Mo(NH)Br3* dissociation to MoNBr3* and H* on the Mo/N termination of β-Mo2N(001) by harmonic transition-state theory on r²SCAN+rVV10//rev-vdW-DF2 (remark: the same calculation in rev-vdW-DF2 missed its lab check on barriers; the program warned about an electronic state) → log10 of the forward rate constant in s⁻¹ at 200 °C 3.7, log10 of the forward rate constant in s⁻¹ at 300 °C 5.4, log10 of the forward rate constant in s⁻¹ at 400 °C 6.5
amorphous indium gallium zinc oxide with an atomic ratio of In:Ga:Zn = 1:3:6, Zn atom (with a share of the trapped electrons; neighbours O at 1.97, 2.04 and 2.07 Å; nearest metal Zn at 2.50 Å; 3.55 Å from the defect) at interstitial H (charge -1; as a hydroxyl; nearest metals Ga at 2.3 Å, Zn at 2.4 Å, Zn at 2.5 Å, Zn at 2.6 Å and Zn at 2.6 Å) by r²SCAN (remark: a learned potential made the glass; metals trap two of the electrons, and in HSE06 such forms are almost never as stable as charge +1; includes a lasting rearrangement of the glass) → gain ΔN_s in sphere-integrated s-state occupation, referenced to the same atom in the defect-free system 0.06